Relaxed structures from a DFT study of the aqueous cleavage of the Si-Si bond of SiH-Si at a corner of a ten-atom cage cut from silicon and capped with H, as on a (111) face (a cluster model of silicon) by HF2⁻ with NH4⁺; 3 further explicit waters, its parts already together

They can include metastable forms and fragments. Learned potentials proposed many of the starting structures.

The reactants' complex (2 F, 27 H, 1 N, 3 O and 10 Si atoms, singlet), relaxed in B3LYP-D4 in a continuum of water:
43
pbc="F F F"
Si -4.435 1.459 0.037
Si -3.208 -0.334 -0.852
Si -1.463 0.521 -2.168
Si -0.026 1.818 -0.84
Si -1.257 3.613 0.039
Si -3.03 2.806 1.35
Si -2.176 1.51 3.111
Si -0.934 -0.283 2.247
Si -2.303 -1.622 0.889
Si 0.827 0.542 0.934
F 2.915 -3.152 0.54
F 1.639 -3.608 2.447
N 1.338 -2.69 -1.577
O 4.111 0.746 -1.221
O 2.483 -0.551 -2.979
O 4.533 -1.082 0.758
H -5.019 2.264 -1.072
H -5.558 0.945 0.869
H -4.1 -1.184 -1.695
H -0.714 -0.601 -2.799
H -2.025 1.364 -3.26
H 1.097 2.341 -1.672
H -0.372 4.475 0.873
H -1.794 4.451 -1.07
H -3.808 3.954 1.902
H -1.305 2.349 3.982
H -3.297 0.997 3.947
H -0.386 -1.1 3.368
H -1.489 -2.728 0.307
H -3.396 -2.233 1.695
H 1.731 1.388 1.763
H 1.621 -0.595 0.407
H 2.198 -3.407 1.617
H 0.387 -2.481 -1.254
H 1.717 -1.869 -2.109
H 1.953 -2.892 -0.746
H 1.303 -3.51 -2.19
H 3.708 1.526 -0.81
H 4.259 0.104 -0.479
H 3.042 -0.027 -2.349
H 1.855 0.084 -3.354
H 3.942 -1.875 0.676
H 5.435 -1.433 0.739

The products' complex (2 F, 27 H, 1 N, 3 O and 10 Si atoms, singlet), relaxed in B3LYP-D4 in a continuum of water:
43
pbc="F F F"
Si -4.056 -0.629 -0.477
Si -2.463 -0.972 -2.168
Si -1.229 0.994 -2.525
Si -0.281 1.78 -0.531
Si -2.028 2.233 0.963
Si -3.036 0.18 1.476
Si -1.313 -1.217 2.278
Si -0.66 -2.873 0.736
Si -1.013 -2.73 -1.587
Si 1.064 3.661 -0.901
F 1.026 -2.068 0.525
F -2.25 -3.624 0.929
N 2.57 -0.878 -1.426
O 2.716 -1.381 2.496
O 3.983 1.175 -0.192
O 2.793 1.338 2.256
H -4.782 -1.901 -0.203
H -5.068 0.365 -0.938
H -3.175 -1.303 -3.44
H -2.106 2.067 -3.073
H -0.161 0.732 -3.533
H 0.553 0.701 0.061
H -2.978 3.189 0.328
H -1.499 2.873 2.201
H -4.082 0.378 2.523
H -0.209 -0.329 2.74
H -1.846 -1.9 3.496
H 0.046 -4.07 1.268
H 0.244 -2.564 -2.374
H -1.655 -3.989 -2.067
H 1.64 4.157 0.378
H 2.187 3.347 -1.825
H 3.538 1.338 0.679
H 3.095 -0.075 -0.993
H 1.88 1.665 2.233
H 3.236 -1.571 -1.785
H 1.998 -0.538 -2.206
H 2.349 -1.696 3.336
H 2.075 -1.68 1.811
H 3.978 2.027 -0.654
H 1.955 -1.326 -0.715
H 2.711 0.362 2.405
H 0.253 4.752 -1.504

An intermediate (2 F, 27 H, 1 N, 3 O and 10 Si atoms, singlet), relaxed in B3LYP-D4 in a continuum of water:
43
pbc="F F F"
Si -2.777 2.909 -0.782
Si -0.814 1.793 -1.413
Si -1.083 -0.524 -1.18
Si -1.801 -1.057 0.986
Si -3.727 0.159 1.539
Si -3.173 2.436 1.48
Si -1.193 2.779 2.712
Si 0.894 1.555 2.099
Si 0.939 2.537 -0.034
Si -0.102 -0.53 2.524
F 2.547 0.705 1.751
F 1.77 -1.709 -4.04
N 1.682 -3.43 -0.064
O 0.761 -3.872 -2.684
O 3.136 -1.008 -0.123
O 2.894 -0.112 -2.637
H -2.585 4.374 -0.995
H -3.925 2.49 -1.637
H -0.483 2.101 -2.837
H 0.215 -1.197 -1.443
H -2.058 -1.033 -2.188
H -2.082 -2.524 1.053
H -4.841 -0.16 0.599
H -4.175 -0.247 2.903
H -4.348 3.236 1.947
H -1.597 2.516 4.137
H -0.99 4.269 2.682
H 1.578 2.261 3.225
H 2.215 2.316 -0.78
H 0.792 4.017 0.1
H 0.861 -1.673 2.531
H -0.727 -0.511 3.881
H 2.9 -0.352 0.588
H 2.306 -4.197 0.21
H 1.308 -3.607 -1.028
H 0.905 -3.384 0.604
H 2.209 -2.526 -0.047
H 1.076 -3.096 -3.197
H -0.206 -3.817 -2.723
H 4.074 -1.211 0.017
H 2.228 -1.02 -3.429
H 2.955 -0.409 -1.685
H 2.446 0.749 -2.62

An intermediate (2 F, 27 H, 1 N, 3 O and 10 Si atoms, singlet), relaxed in B3LYP-D4 in a continuum of water:
43
pbc="F F F"
Si 1.664 -3.647 0.615
Si 2.2 -1.686 -0.551
Si 1.144 -1.684 -2.65
Si -1.184 -1.766 -2.392
Si -1.677 -3.772 -1.286
Si -0.665 -3.804 0.837
Si -1.417 -2.103 2.274
Si -0.334 -0.025 2.051
Si 1.604 0.192 0.73
Si -1.845 0.11 -1.111
F 1.586 4.152 -0.808
F 0.249 0.31 3.6
N 0.282 2.503 -2.626
O 0.197 4.189 1.108
O -2.105 3.327 0.036
O 1.231 2.989 3.325
H 2.184 -4.832 -0.124
H 2.309 -3.638 1.959
H 3.68 -1.624 -0.747
H 1.545 -0.433 -3.362
H 1.686 -2.824 -3.447
H -1.783 -1.825 -3.764
H -3.152 -3.903 -1.096
H -1.232 -5.003 -2.008
H -0.992 -5.101 1.505
H -1.216 -2.572 3.678
H -2.879 -1.885 2.096
H -1.286 1.097 1.878
H 1.444 1.371 -0.16
H 2.736 0.494 1.655
H -3.196 -0.409 -0.653
H -1.058 -0.449 0.093
H -0.671 3.8 0.813
H 0.956 1.86 -3.059
H -0.456 1.939 -2.142
H 0.774 3.119 -1.942
H -0.155 3.075 -3.358
H 0.933 2.105 3.607
H 0.985 4.157 0.083
H -2.824 3.166 0.667
H -1.987 2.461 -0.429
H 0.534 3.664 1.88
H 2.192 2.902 3.225
